Relaxed structures from a DFT study of the reaction O-H* + Ti(NEtMe)4 → O-Ti(NEtMe)3* + HNEtMe (first ligand exchange) on α-cristobalite SiO2(101) with 4.9 single silanols per nm²

They can include metastable forms, forms that only their symmetry keeps from distorting, and reference structures, such as a clean host or a free molecule. Many lattices were held, and may come from another functional. Learned potentials proposed many of the starting structures, and made any amorphous part.

A free molecule (12 C, 32 H, 4 N and 1 Ti atoms), relaxed in r2SCAN+rVV10:
49
pbc="F F F"
Ti -0.179 0.334 -0.045
C 1.644 -2.9 -1.793
C 0.529 -1.883 -2.029
N 0.777 -0.588 -1.427
C 1.842 0.161 -2.065
H 2.589 -2.574 -2.233
H 1.803 -3.049 -0.721
H 1.385 -3.864 -2.24
H -0.41 -2.274 -1.624
H 0.377 -1.763 -3.117
H 1.903 1.171 -1.64
H 2.829 -0.304 -1.928
H 1.674 0.267 -3.15
C -1.649 -2.115 2.549
C -1.337 -1.997 1.06
N -1.692 -0.721 0.459
C -3.111 -0.456 0.414
H -1.323 -3.085 2.934
H -2.72 -2.024 2.746
H -1.13 -1.332 3.109
H -0.259 -2.159 0.913
H -1.841 -2.815 0.514
H -3.301 0.461 -0.147
H -3.553 -0.327 1.413
H -3.655 -1.278 -0.08
C 2.619 -1.05 2.385
C 2.395 0.23 1.582
N 0.999 0.594 1.443
C 0.407 1.126 2.653
H 2.239 -0.96 3.406
H 2.109 -1.89 1.906
H 3.685 -1.287 2.448
H 2.82 0.097 0.582
H 2.949 1.059 2.054
H -0.654 1.352 2.493
H 0.901 2.063 2.962
H 0.463 0.431 3.504
C -0.882 2.71 -3.054
C -1.561 2.011 -1.879
N -0.807 2.039 -0.636
C -0.642 3.356 -0.069
H -1.487 2.611 -3.96
H -0.746 3.777 -2.863
H 0.099 2.269 -3.245
H -1.741 0.96 -2.149
H -2.558 2.458 -1.716
H -0.168 3.286 0.912
H -0.014 4.012 -0.689
H -1.615 3.86 0.057

A slab (12 C, 48 H, 4 N, 64 O, 32 Si and 1 Ti atoms), relaxed in r2SCAN+rVV10 with the first 40 atoms held:
161
Lattice="12.8567 0 0 -2.0524 12.6918 0 0 0 27.5" pbc="T T F"
H 7.08 2.814 6
H 3.353 5.987 6
H -0.375 9.16 6
H 8.755 12.333 6
H 1.73 0.184 6.474
H 10.859 3.357 6.474
H 7.132 6.53 6.474
H 3.405 9.703 6.474
O 5.86 1.102 7.332
O 2.133 4.275 7.332
O 11.262 7.448 7.332
O 7.535 10.621 7.332
Si 6.589 2.542 7.355
Si 2.862 5.715 7.355
Si -0.866 8.888 7.355
Si 8.264 12.061 7.355
Si 2.254 0.294 7.843
O 9.266 0.518 7.774
Si 11.383 3.467 7.843
O 5.539 3.691 7.774
Si 7.656 6.64 7.843
O 1.812 6.864 7.774
Si 3.929 9.813 7.843
O 10.942 10.037 7.774
O 0 2.816 7.898
O 9.129 5.989 7.898
O 5.402 9.162 7.898
O 1.675 12.335 7.898
Si 5.232 0.017 8.345
O 2.383 1.84 8.29
Si 1.505 3.19 8.345
O 11.512 5.013 8.29
Si 10.634 6.363 8.345
O 7.785 8.186 8.29
Si 6.907 9.536 8.345
O 4.058 11.358 8.29
O 7.806 2.577 8.414
O 4.078 5.75 8.414
O 0.351 8.923 8.414
O 9.48 12.096 8.414
Si 1.645 8.064 8.848
Si 9.103 1.716 8.861
O 10.408 2.672 8.866
Si 5.377 4.897 8.86
O 6.686 5.843 8.865
O 2.953 9.013 8.868
Si 10.785 11.24 8.854
O -0.776 12.202 8.864
O 5.256 0.673 9.812
O 1.528 3.811 9.835
O 10.651 7.001 9.826
O 6.962 10.154 9.828
O 1.376 7.481 10.33
O 8.903 1.151 10.364
O 5.168 4.393 10.385
O 10.638 10.672 10.363
O 0.001 2.18 11.24
O 9.197 5.326 11.235
O 5.441 8.538 11.248
O 1.742 11.686 11.214
Si 4.592 0.411 11.252
Si 0.836 3.571 11.266
Si 9.974 6.752 11.264
Si 6.257 9.943 11.261
O 5.272 11.189 11.516
O 3.563 1.622 11.57
O -0.163 4.796 11.59
O 8.954 7.956 11.602
Si 1.892 7.681 11.849
Si 9.315 1.337 11.92
Si 5.602 4.6 11.934
Si 11.079 10.905 11.906
O 3.359 7.038 11.993
O 10.803 0.759 12.195
O 7.077 3.987 12.174
O 2.039 9.244 12.223
O -0.304 10.335 12.234
O 9.415 2.909 12.31
O -1.707 12.476 12.281
O 5.74 0.431 12.376
Si 12.35 1.148 12.387
O 1.971 3.545 12.422
Si 8.635 4.32 12.381
O 5.703 6.149 12.4
O 11.131 6.765 12.395
Si 4.852 7.532 12.382
O 7.414 9.915 12.4
Si 1.271 10.656 12.383
Si 3.328 2.714 12.74
Si -0.401 5.908 12.744
O 0.862 6.911 12.839
Si 8.763 9.087 12.751
O 10.003 10.124 12.824
Si 4.965 12.178 12.787
O 8.285 0.541 12.875
O 4.557 3.761 12.851
O 8.858 5.03 13.837
O 4.94 8.249 13.834
O 1.647 11.32 13.827
O -0.271 1.842 13.856
H 4.781 9.211 13.892
H 2.612 11.286 14.02
H 9.781 5.139 14.111
O 4.628 11.34 14.085
H 3.351 1.021 14.195
H 0.649 1.822 14.159
O 3.046 1.939 14.153
H -0.449 4.242 14.235
O -0.74 5.16 14.157
H 8.321 7.493 14.238
O 8.649 8.4 14.219
H 6.815 2.364 14.465
H 7.773 10.978 14.565
H 9.193 2.36 15.035
H 7.605 12.658 15.016
H 5.658 11.385 15.286
C 7.677 11.648 15.425
C 6.588 2.375 15.54
H 5.632 1.871 15.692
H 6.463 3.421 15.845
H 6.63 9.263 15.803
H 9.773 11.841 15.793
H 3.491 12.28 15.813
C 8.961 2.309 16.11
N 6.375 11.349 16.083
H 8.45 4.413 16.246
N 7.639 1.715 16.291
C 8.882 11.511 16.332
H 9.714 1.635 16.549
H 10.131 4.051 16.631
C 6.311 9.96 16.585
H 9.049 10.473 16.628
C 9.103 3.691 16.737
H 4.188 0.174 16.817
H 2.557 11.137 16.757
C 2.973 12.153 16.772
H 5.28 9.731 16.861
H 8.779 12.122 17.236
Ti 7.681 0.176 17.355
H 6.954 9.826 17.457
H 8.851 3.662 17.802
N 3.897 12.352 17.878
H 10.008 1.973 18.632
N 8.789 0.304 18.884
H 2.117 10.414 18.877
H 5.946 11.071 19.229
C 3.3 12.219 19.196
H 4.472 0.187 19.252
C 9.72 1.278 19.424
H 3.741 10.116 19.509
C 2.885 10.795 19.553
H 10.642 0.762 19.739
H 7.628 11.279 19.744
C 6.651 11.781 19.679
H 4.015 12.592 19.936
H 8.254 2.616 20.277
C 9.144 2.068 20.596
H 2.478 10.766 20.568
H 6.296 11.971 20.702
H 9.877 2.786 20.974
H 8.862 1.412 21.423

A slab (12 C, 48 H, 4 N, 64 O, 32 Si and 1 Ti atoms), relaxed in r2SCAN+rVV10 with the first 40 atoms held:
161
Lattice="12.8567 0 0 -2.0524 12.6918 0 0 0 27.5" pbc="T T F"
H 7.08 2.814 6
H 3.353 5.987 6
H -0.375 9.16 6
H 8.755 12.333 6
H 1.73 0.184 6.474
H 10.859 3.357 6.474
H 7.132 6.53 6.474
H 3.405 9.703 6.474
O 5.86 1.102 7.332
O 2.133 4.275 7.332
O 11.262 7.448 7.332
O 7.535 10.621 7.332
Si 6.589 2.542 7.355
Si 2.862 5.715 7.355
Si -0.866 8.888 7.355
Si 8.264 12.061 7.355
Si 2.254 0.294 7.843
O 9.266 0.518 7.774
Si 11.383 3.467 7.843
O 5.539 3.691 7.774
Si 7.656 6.64 7.843
O 1.812 6.864 7.774
Si 3.929 9.813 7.843
O 10.942 10.037 7.774
O 0 2.816 7.898
O 9.129 5.989 7.898
O 5.402 9.162 7.898
O 1.675 12.335 7.898
Si 5.232 0.017 8.345
O 2.383 1.84 8.29
Si 1.505 3.19 8.345
O 11.512 5.013 8.29
Si 10.634 6.363 8.345
O 7.785 8.186 8.29
Si 6.907 9.536 8.345
O 4.058 11.358 8.29
O 7.806 2.577 8.414
O 4.078 5.75 8.414
O 0.351 8.923 8.414
O 9.48 12.096 8.414
Si 10.781 11.24 8.849
Si 9.105 1.718 8.857
O 10.408 2.674 8.866
Si 5.376 4.894 8.864
O 6.685 5.842 8.866
Si 1.645 8.07 8.856
O 2.959 9.009 8.866
O -0.775 12.197 8.865
O 5.278 0.644 9.826
O 1.524 3.83 9.823
O 10.656 6.983 9.831
O 6.975 10.146 9.833
O 10.581 10.668 10.345
O 8.914 1.149 10.358
O 5.168 4.382 10.39
O 1.375 7.558 10.365
O 0.035 2.16 11.218
O 9.19 5.305 11.249
O 5.492 8.464 11.215
O 1.765 11.627 11.2
Si 4.615 0.347 11.263
Si 0.839 3.567 11.252
Si 9.975 6.727 11.264
Si 6.28 9.886 11.261
O 5.257 11.095 11.543
O 3.588 1.563 11.574
O -0.168 4.78 11.593
O 8.953 7.935 11.582
Si 9.347 1.326 11.909
Si 5.592 4.553 11.948
Si 1.875 7.723 11.896
Si 11.066 10.878 11.875
O 3.345 7.073 12.004
O -0.323 10.265 12.107
O 10.836 0.756 12.172
O 7.076 3.965 12.191
O 9.42 2.891 12.324
O -1.687 12.445 12.265
O 5.761 0.332 12.397
Si 12.387 1.129 12.372
O 1.998 3.55 12.378
Si 8.635 4.298 12.401
O 5.663 6.099 12.432
O 11.126 6.747 12.4
Si 4.859 7.501 12.364
O 2.017 9.26 12.392
O 7.414 9.878 12.423
Si 1.216 10.676 12.408
Si 3.309 2.663 12.724
Si 8.774 9.052 12.745
O 8.324 0.496 12.841
Si -0.406 5.89 12.75
O 10.003 10.101 12.816
Si 5.02 12.132 12.781
O 4.559 3.688 12.857
O 0.853 6.899 12.851
O -0.221 1.83 13.832
O 4.974 8.278 13.793
H 4.763 9.231 13.774
O 1.378 11.51 13.781
O 8.861 5.01 13.857
H 3.106 0.909 14.074
H 0.704 1.815 14.125
O 2.931 1.867 14.102
O 4.837 11.286 14.117
H -0.445 4.225 14.248
O -0.742 5.14 14.16
H 9.782 5.057 14.156
H 8.477 7.38 14.188
O 8.662 8.328 14.195
H 6.183 2.119 14.382
H 2.07 11.356 14.534
H 6.314 10.054 14.942
H 5.091 0.885 15.003
H 8.584 1.891 14.997
H 8.481 10.651 15.229
H 7.453 12.078 15.156
C 5.867 1.595 15.295
H 3.324 9.216 15.325
H 1.595 9.413 15.588
C 7.719 11.216 15.779
N 6.982 0.893 15.906
N 6.497 10.372 15.894
C 8.189 1.699 16.009
H 5.409 2.328 15.972
C 2.587 9.685 15.983
N 2.763 11.136 15.998
H 7.362 3.709 16.124
Ti 4.69 11.729 16.096
H 0.809 11.861 16.199
H 7.618 8.639 16.345
H 8.952 1.121 16.539
H 5.868 8.504 16.615
C 7.983 3.036 16.717
C 6.731 9.166 16.707
C 1.739 11.829 16.793
H 4.109 0.18 16.911
H 8.95 3.527 16.861
H 2.675 9.223 16.976
H 9.048 12.416 16.953
C 8.286 11.65 17.117
H 8.765 10.818 17.638
H 7.514 2.902 17.696
H 6.866 9.436 17.75
H 7.514 12.061 17.771
N 4.9 11.67 18.048
H 0.957 10.26 18.09
H 4.438 9.618 18.236
C 1.406 11.254 18.163
H 7.873 0.839 18.35
H 5.452 1.221 18.7
H 0.682 11.905 18.66
C 4.759 10.468 18.843
H 2.291 11.191 18.794
C 7.29 0.107 18.911
H 5.702 10.19 19.344
C 6.071 0.809 19.501
H 4.013 10.59 19.643
H 5.888 12.448 19.73
H 5.456 0.126 20.092
H 6.379 1.632 20.155

A slab (12 C, 48 H, 4 N, 64 O, 32 Si and 1 Ti atoms), relaxed in r2SCAN+rVV10 with the first 40 atoms held:
161
Lattice="12.8567 0 0 -2.0524 12.6918 0 0 0 27.5" pbc="T T F"
H 7.08 2.814 6
H 3.353 5.987 6
H -0.375 9.16 6
H 8.755 12.333 6
H 1.73 0.184 6.474
H 10.859 3.357 6.474
H 7.132 6.53 6.474
H 3.405 9.703 6.474
O 5.86 1.102 7.332
O 2.133 4.275 7.332
O 11.262 7.448 7.332
O 7.535 10.621 7.332
Si 6.589 2.542 7.355
Si 2.862 5.715 7.355
Si -0.866 8.888 7.355
Si 8.264 12.061 7.355
Si 2.254 0.295 7.843
O 9.267 0.518 7.773
Si 11.383 3.467 7.843
O 5.539 3.691 7.773
Si 7.656 6.64 7.843
O 1.812 6.864 7.773
Si 3.929 9.813 7.843
O 10.941 10.037 7.773
O 0 2.816 7.898
O 9.129 5.989 7.898
O 5.402 9.162 7.898
O 1.675 12.335 7.898
Si 5.232 0.017 8.345
O 2.383 1.84 8.29
Si 1.505 3.19 8.345
O 11.512 5.013 8.29
Si 10.634 6.363 8.345
O 7.785 8.186 8.29
Si 6.907 9.536 8.345
O 4.058 11.358 8.29
O 7.806 2.577 8.414
O 4.078 5.75 8.414
O 0.351 8.923 8.414
O 9.481 12.096 8.414
Si 9.105 1.72 8.852
O 10.408 2.675 8.864
Si 5.379 4.892 8.852
O 6.68 5.85 8.864
Si 1.646 8.064 8.851
O 2.954 9.014 8.867
Si 10.783 11.238 8.854
O -0.774 12.197 8.864
O 5.262 0.66 9.821
O 1.54 3.847 9.816
O 10.657 7.017 9.818
O 6.905 10.147 9.842
O 5.201 4.305 10.347
O 1.4 7.481 10.335
O 8.915 1.15 10.352
O 10.615 10.67 10.359
O 0.067 2.18 11.198
Si 0.854 3.596 11.246
O 9.153 5.389 11.217
O 1.786 11.673 11.247
Si 4.607 0.41 11.27
Si 9.971 6.789 11.254
Si 6.259 9.968 11.312
O 5.449 8.566 11.364
O 3.565 1.608 11.588
O -0.173 4.796 11.575
O 8.982 8.016 11.594
O 5.283 11.214 11.624
Si 9.39 1.395 11.881
Si 5.654 4.538 11.885
Si 1.907 7.666 11.861
Si 11.091 10.899 11.893
O 3.369 7.01 12.019
O 10.865 0.784 12.131
O 9.524 2.971 12.219
O 7.127 3.938 12.172
O 5.765 6.106 12.244
O 2.055 9.228 12.245
O -0.294 10.3 12.164
O -1.66 12.471 12.253
O 5.76 0.46 12.399
Si 12.415 1.155 12.351
O 2.002 3.597 12.387
Si 8.676 4.338 12.362
O 11.128 6.775 12.386
Si 4.876 7.45 12.396
O 7.442 9.983 12.42
Si 1.269 10.63 12.384
Si 3.331 2.737 12.727
Si -0.411 5.905 12.733
O 4.589 3.749 12.818
O 0.862 6.896 12.835
Si 8.77 9.122 12.763
O 10.032 10.135 12.846
Si 5.042 12.31 12.804
O 8.345 0.654 12.864
O -0.202 1.859 13.808
O 8.944 5.017 13.822
O 1.545 11.295 13.849
O 4.872 7.99 13.919
H 0.712 1.82 14.13
O 2.99 2.009 14.15
H 9.869 5.009 14.117
O -0.773 5.153 14.137
O 8.515 8.4 14.194
H 2.466 11.238 14.153
O 4.741 11.528 14.169
H 3.358 1.125 14.284
H -0.428 4.258 14.253
H 8.706 7.457 14.263
H 5.644 8.448 14.267
H 10.452 0.077 14.448
H 5.7 2.495 14.74
H 7.447 2.606 14.892
H 6.499 4.87 14.85
H 10.028 2.468 14.963
H 5.029 11.682 15.121
C 6.509 2.784 15.429
H 7.532 11.56 15.372
C 8.154 12.457 15.471
H 6.546 9.597 15.691
H 9.975 11.313 15.683
C 6.374 4.269 15.753
C 9.96 2.141 16.012
N 9.416 0.802 16.116
H 5.392 4.504 16.171
C 9.438 12.103 16.216
H 12.157 0.274 16.292
H 3.39 10.34 16.307
H 5.109 8.849 16.428
H 10.964 2.226 16.453
H 9.313 2.857 16.539
H 7.141 4.579 16.47
H 2.986 12.053 16.506
N 6.476 1.913 16.597
C 6.06 9.342 16.638
H 4.372 1.954 16.759
C 3.593 11.237 16.908
N 4.998 11.609 16.879
Ti 7.835 0.691 17.14
H 6.705 8.626 17.154
H 9.219 11.749 17.228
C 5.271 2.057 17.388
C 5.866 10.594 17.485
H 6.85 11.048 17.673
H 5.205 3.029 17.896
H 3.25 11.026 17.933
H 5.221 1.283 18.161
H 5.468 10.314 18.474
H 10.328 1.268 18.721
N 8.296 0.846 18.999
C 9.606 1.157 19.532
H 6.424 0.124 19.558
C 7.306 0.581 20.028
H 9.618 2.089 20.117
H 6.471 2.575 20.139
H 9.968 0.353 20.195
H 5.644 12.513 20.728
C 6.871 1.815 20.815
H 7.709 2.254 21.361
H 6.099 1.559 21.546

A slab (12 C, 48 H, 4 N, 64 O, 32 Si and 1 Ti atoms), relaxed in r2SCAN+rVV10 with the first 40 atoms held:
161
Lattice="12.8567 0 0 -2.0524 12.6918 0 0 0 27.5" pbc="T T F"
H 7.08 2.814 6
H 3.353 5.987 6
H -0.375 9.16 6
H 8.755 12.333 6
H 1.73 0.184 6.474
H 10.859 3.357 6.474
H 7.132 6.53 6.474
H 3.405 9.703 6.474
O 5.86 1.102 7.332
O 2.133 4.275 7.332
O 11.262 7.448 7.332
O 7.535 10.621 7.332
Si 6.589 2.542 7.355
Si 2.862 5.715 7.355
Si -0.866 8.888 7.355
Si 8.264 12.061 7.355
Si 2.254 0.295 7.843
O 9.267 0.518 7.773
Si 11.383 3.467 7.843
O 5.539 3.691 7.773
Si 7.656 6.64 7.843
O 1.812 6.864 7.773
Si 3.929 9.813 7.843
O 10.941 10.037 7.773
O 0 2.816 7.898
O 9.129 5.989 7.898
O 5.402 9.162 7.898
O 1.675 12.335 7.898
Si 5.232 0.017 8.345
O 2.383 1.84 8.29
Si 1.505 3.19 8.345
O 11.512 5.013 8.29
Si 10.634 6.363 8.345
O 7.785 8.186 8.29
Si 6.907 9.536 8.345
O 4.058 11.358 8.29
O 7.806 2.577 8.414
O 4.078 5.75 8.414
O 0.351 8.923 8.414
O 9.481 12.096 8.414
Si 10.773 11.238 8.85
Si 9.107 1.72 8.852
O 10.409 2.676 8.864
Si 5.377 4.892 8.858
O 6.681 5.846 8.866
Si 1.65 8.067 8.855
O 2.956 9.018 8.867
O -0.772 12.185 8.868
O 5.276 0.625 9.839
O 1.542 3.836 9.821
O 10.671 7 9.826
O 6.93 10.166 9.829
O 10.499 10.676 10.338
O 8.925 1.154 10.353
O 5.181 4.329 10.363
O 1.449 7.505 10.358
O 0.134 2.097 11.185
O 9.202 5.32 11.212
Si 4.63 0.358 11.293
Si 0.881 3.535 11.255
Si 9.999 6.73 11.261
O 5.501 8.484 11.255
Si 6.276 9.91 11.277
O 1.782 11.641 11.265
O 3.606 1.571 11.607
O -0.173 4.707 11.609
O 8.982 7.932 11.609
O 5.257 11.111 11.622
Si 9.409 1.362 11.886
Si 5.651 4.513 11.905
Si 1.914 7.687 11.899
O -0.347 10.183 11.935
Si 11.042 10.836 11.852
O 10.886 0.755 12.118
O 7.133 3.916 12.131
O 3.397 7.098 12.123
Si 12.441 1.099 12.348
O 9.522 2.927 12.277
O 5.754 6.073 12.318
O -1.67 12.388 12.286
O 5.78 0.372 12.43
O 2.039 3.557 12.384
Si 8.678 4.299 12.365
O 11.158 6.721 12.393
Si 4.939 7.466 12.391
O 1.986 9.235 12.353
O 7.445 9.923 12.395
Si 1.151 10.628 12.366
Si -0.385 5.842 12.745
O 8.365 0.582 12.833
Si 3.355 2.685 12.752
O 4.616 3.698 12.85
O 0.893 6.829 12.822
Si 8.755 9.051 12.758
O 10.03 10.047 12.845
Si 5.076 12.232 12.787
O -0.179 1.844 13.784
O 8.898 5.02 13.817
O 1.214 11.385 13.789
O 5.113 8.174 13.853
H 0.732 1.808 14.117
O 2.989 1.946 14.159
H 9.799 4.964 14.169
O -0.716 5.129 14.174
H 6.018 8.215 14.195
O 8.431 8.323 14.179
H -0.073 8.663 14.204
O 4.976 11.525 14.24
H 3.29 1.031 14.269
H -0.425 4.212 14.273
H 8.695 7.398 14.264
H 4.748 10.587 14.253
H 0.983 10.855 14.632
H 2.454 9.161 14.929
H -1.282 9.608 15.09
C -0.388 8.992 15.203
H 10.339 11.736 15.275
H -0.906 12.442 15.367
H 1.418 7.007 15.609
H -0.671 8.089 15.762
H 2.86 11.824 15.776
H 4.891 0.882 15.863
C 1.966 9.09 15.916
N 0.658 9.76 15.873
C -1.823 12.264 15.945
H 12.642 0.551 16.177
C 1.945 7.627 16.338
H 2.97 7.253 16.408
H 8.888 10.391 16.445
C 2.751 12.659 16.474
H 2.61 9.656 16.607
H 3.027 1.971 16.865
H 4.858 12.679 16.953
N 1.43 12.608 17.086
N -1.524 11.514 17.152
H 1.463 7.499 17.311
Ti 0.316 11.073 17.294
H 9.823 9.209 17.365
C 9.271 10.151 17.44
C 3.901 12.621 17.477
C 3.045 1.187 17.637
C 10.173 11.257 17.983
H 3.876 11.689 18.049
H 2.036 1.094 18.053
H 8.412 9.995 18.098
H 9.588 12.186 18.094
H 5.899 0.761 18.185
H 3.7 1.533 18.45
H -0.569 8.754 18.387
N 0.633 10.331 19.023
H 10.523 10.987 18.982
H 0.829 8.259 19.341
C 0.036 9.025 19.265
H 2.006 11.708 19.778
C 1.523 10.774 20.073
H 2.311 10.028 20.273
C -0.836 8.94 20.515
H 11.24 9.705 20.507
H 11.541 7.959 20.571
H 0.996 10.952 21.02
H -0.245 9.07 21.424

A slab (12 C, 48 H, 4 N, 64 O, 32 Si and 1 Ti atoms), relaxed in r2SCAN+rVV10 with the first 40 atoms held:
161
Lattice="12.8567 0 0 -2.0524 12.6918 0 0 0 27.5" pbc="T T F"
H 7.08 2.814 6
H 3.353 5.987 6
H -0.375 9.16 6
H 8.755 12.333 6
H 1.73 0.184 6.474
H 10.859 3.357 6.474
H 7.132 6.53 6.474
H 3.405 9.703 6.474
O 5.86 1.102 7.332
O 2.133 4.275 7.332
O 11.262 7.448 7.332
O 7.535 10.621 7.332
Si 6.589 2.542 7.355
Si 2.862 5.715 7.355
Si -0.866 8.888 7.355
Si 8.264 12.061 7.355
Si 2.254 0.295 7.843
O 9.267 0.518 7.773
Si 11.383 3.467 7.843
O 5.539 3.691 7.773
Si 7.656 6.64 7.843
O 1.812 6.864 7.773
Si 3.929 9.813 7.843
O 10.941 10.037 7.773
O 0 2.816 7.898
O 9.129 5.989 7.898
O 5.402 9.162 7.898
O 1.675 12.335 7.898
Si 5.232 0.017 8.345
O 2.383 1.84 8.29
Si 1.505 3.19 8.345
O 11.512 5.013 8.29
Si 10.634 6.363 8.345
O 7.785 8.186 8.29
Si 6.907 9.536 8.345
O 4.058 11.358 8.29
O 7.806 2.577 8.414
O 4.078 5.75 8.414
O 0.351 8.923 8.414
O 9.481 12.096 8.414
Si 1.645 8.065 8.85
Si 9.104 1.718 8.853
O 10.407 2.673 8.866
Si 5.378 4.894 8.856
O 6.682 5.848 8.865
O 2.954 9.014 8.867
Si 10.783 11.239 8.851
O -0.773 12.197 8.864
O 5.27 0.64 9.834
O 1.543 3.843 9.817
O 10.634 7.002 9.827
O 6.944 10.156 9.832
O 8.904 1.133 10.347
O 1.388 7.494 10.338
O 5.191 4.338 10.362
O 10.61 10.67 10.353
O 0.064 2.164 11.18
Si 0.856 3.576 11.244
O 1.789 11.64 11.244
Si 4.621 0.371 11.282
O 9.184 5.358 11.269
Si 9.981 6.771 11.283
O 5.461 8.518 11.259
Si 6.276 9.921 11.278
O 3.589 1.572 11.614
O -0.167 4.774 11.584
O 8.982 7.987 11.643
O 5.269 11.146 11.585
Si 9.382 1.35 11.878
Si 5.645 4.538 11.906
Si 1.912 7.654 11.859
Si 11.09 10.898 11.883
O 3.383 7.01 11.977
O 10.866 0.752 12.109
O -0.302 10.274 12.145
O 9.495 2.919 12.242
O 7.116 3.926 12.162
O -1.643 12.468 12.249
Si 12.412 1.141 12.335
O 5.748 6.095 12.329
O 2.059 9.211 12.281
O 5.765 0.377 12.427
O 2.004 3.559 12.382
Si 8.668 4.3 12.391
O 11.162 6.771 12.387
Si 4.888 7.464 12.356
O 7.422 9.921 12.418
Si 1.255 10.608 12.383
Si 3.334 2.709 12.739
Si -0.393 5.886 12.744
O 4.584 3.73 12.827
O 0.892 6.866 12.839
Si 8.783 9.121 12.792
O 10.023 10.157 12.837
Si 5.055 12.218 12.787
O 8.352 0.566 12.851
O -0.223 1.857 13.79
O 5.014 8.098 13.842
O 1.497 11.289 13.849
O 8.885 4.934 13.871
H 4.913 9.053 13.96
H 0.686 1.817 14.125
O -0.745 5.14 14.15
H 9.799 5.089 14.15
O 4.802 11.349 14.123
O 2.987 1.99 14.165
H -0.456 4.223 14.24
H 2.409 11.233 14.173
H 3.337 1.099 14.295
O 8.693 8.485 14.277
H 10.433 0.037 14.427
H 8.07 7.764 14.417
H 5.705 2.407 14.691
H 7.45 2.523 14.865
H 6.502 4.784 14.867
H 10.039 2.402 14.974
H 5.03 11.538 15.098
C 6.505 2.685 15.395
H 7.546 11.499 15.354
C 8.161 12.402 15.451
H 9.994 11.272 15.599
H 6.52 9.462 15.66
C 6.356 4.161 15.75
C 9.957 2.079 16.024
N 9.427 0.733 16.124
H 12.177 0.225 16.236
H 5.364 4.381 16.152
C 9.465 12.049 16.158
H 3.37 10.209 16.318
N 6.464 1.792 16.546
H 10.951 2.178 16.483
H 9.291 2.791 16.531
H 7.105 4.457 16.492
H 5.131 8.711 16.461
H 2.971 11.932 16.456
C 6.072 9.239 16.631
H 4.362 1.891 16.73
N 4.988 11.5 16.812
C 3.584 11.131 16.878
Ti 7.823 0.582 17.111
H 6.745 8.555 17.157
H 9.272 11.673 17.168
C 5.269 1.945 17.353
C 5.871 10.51 17.443
H 6.851 10.981 17.61
H 5.238 2.9 17.895
H 3.254 10.96 17.915
H 5.201 1.148 18.1
H 5.482 10.26 18.444
H 9.961 1.818 18.803
N 8.185 0.753 18.99
H 8.552 12.206 19.514
H 4.28 12.577 19.473
C 9.39 1.305 19.584
C 7.204 0.33 19.966
C 10.291 0.265 20.246
H 9.115 2.075 20.326
H 6.844 1.174 20.579
H 11.188 0.738 20.656
H 5.543 12.259 20.654
H 7.732 12.442 21.066
